DFT results

Rb2LiIrI6 (P-3m1, No. 164) was studied in HSE06, where its cell length a equals 8.061 Å, its lattice parameter c equals 7.159 Å, its density ρ equals 4.664 g/cm³, its avg. NN distance r_NN equals 2.937 Å, its shortest Rb–neighbor distance in the first coordination shell equals 3.812 Å and its first-shell Rb bond distance (max.) equals 4.042 Å. MgZn2SSe2 (Cm, No. 8) was studied in r²SCAN, where its lowest q = 0 optical phonon frequency ν_opt (minus sign if imaginary) equals 72.04 cm^-1, its direction-averaged lattice contribution to the thermal conductivity at 300 K equals 12.16 W/mK and its isotropic average of the lattice thermal conductivity tensor at 300 K in the absence of isotopic disorder equals 12.71 W/mK. Within vdW-DF3-opt1, Hf2CSn (R3m, No. 160) is found to have an E_form of -0.84 eV per atom. Lu2S2Te (Immm, No. 71) was studied in PBEsol, where its polycrystalline shear wave velocity equals 2.063 km s⁻¹ and its θ_D^el equals 227.2 K. Within SevenNet-l3i5 (machine-learned potential), ScAgSSe (R3m, No. 160) is found to have a Voigt–Reuss–Hill shear modulus of 18.50 GPa, a Hill-averaged Young's modulus of 50.57 GPa, an elastic constant C11 of 84.01 GPa, an elastic constant C12 of 42.28 GPa, an elastic constant C13 of 52.38 GPa and an elastic constant C33 of 123.8 GPa. Ta2V3 (Fmmm, No. 69) (P = 12 GPa) was studied in PBEsol, where its density of electronic states g(E) within roughly 0.2 eV on either side of the Fermi level equals 1.258 states/eV per atom. Within HISS, VNi5 (Cmmm, No. 65) is found to have a density of electronic states g(E) within roughly 0.2 eV on either side of the Fermi level of 0.480 states/eV per atom. Within vdW-DF-cx, BeTe (Fm-3m) is found to have an E_form of 0.06 eV per atom.